* triclinic C₁₈H₂₄CuN₁₂O₁₀V₂ (P1̄): r2SCAN+rVV10 formation energy per atom -0.32 eV per atom